Calculated properties

Q: What does r2SCAN meta-GGA give for triclinic YSbSi2As8Te6(10-2) (P-1)?
A: The specific surface energy is 0.4 J m-2.

Q: What does r2SCAN meta-GGA give for orthorhombic Sc3Hf4Co4Cu3Sn3Sb4(100) (Imm2) (no spin)?
A: The specific surface energy is 1.8 J m-2.

Task: estimate the r2SCAN+rVV10 result for the (101) surface of wulfenite (PbMoO4) (I41/a).
Answer: specific surface energy 0.5 J m-2

Q: What does r2SCAN meta-GGA give for monoclinic Ca4SnSe4S(31-2) (C2/m)?
A: The specific surface energy is 0.4 J m-2.

Task: estimate the r2SCAN meta-GGA result for triclinic Ga4Sn3Ta3S20(011) (P1) (remark: perhaps lowered by a distortion).
Answer: specific surface energy 0.1 J m-2

Task: estimate the r2SCAN meta-GGA result for tetragonal Ra2InPaO6(111) (P4/mmm).
Answer: specific surface energy 1.3 J m-2

Q: What does r2SCAN+rVV10 give for hexagonal Ti9GeAs8(21-30) (P-6m2)?
A: The specific surface energy is 1.7 J m-2.

Q: What does r2SCAN meta-GGA give for tetragonal K2HgTe(101) (P4/mmm)?
A: The specific surface energy is 0.2 J m-2.